Calculated properties

| Formula | System | Theory | Remark | Energy of the initial state relative to the neutral site alone and H2 in the gas [eV] |
|---|---|---|---|---|
| an O vacancy near the interface of monoclinic HfO2(001) on amorphous SiO2 | 2.2 Å into the amorphous SiO2 from interface 1, total charge 0, reaction: Si-Si + H2 → Si-H + H-Si | r2SCAN | one path at one site in one model; an end point may not be fully relaxed; may include a change elsewhere in the stack; not checked against measurements | -0.03 |
| regular near-interface Si–Si bond in SiO2/Si0.5Ge0.5(001) (Si0.5Ge0.5 pseudomorphic to Si) | 1.6 Å into the Si0.5Ge0.5 from interface 1, total charge 0, reaction: Si-Si + H2 → Si-H + H-Si | r2SCAN+rVV10 | one path at one site in one model; the reactants have a lower arrangement; not checked against measurements | 0.71 |
| an O vacancy near the interface of SiO2 on Si(001) | 0.0 Å into the Si from interface 1, total charge 0, reaction: Si-Si + H2 → Si-H + H-Si | RPBE | one path at one site in one model; the reactants have a lower arrangement; not checked against measurements | 1.13 |
| regular near-interface Si–Si bond in SiO2/Si0.75Ge0.25(001) (Si0.75Ge0.25 pseudomorphic to Si) | 1.6 Å into the Si0.75Ge0.25 from interface 1, total charge 0, reaction: Si-Si + H2 → Si-H + H-Si | r2SCAN+rVV10 | one path at one site in one model; the reactants have a lower arrangement; not checked against measurements | 0.71 |